With r2SCAN, we obtain for a neutral In-site vacancy (VIn) (site 1 of 2) in In3Sr9O2 (#164) (28 atoms per supercell) a mean density of states in a window of roughly ±0.4 eV centred on EF of 0.679 states/eV per atom.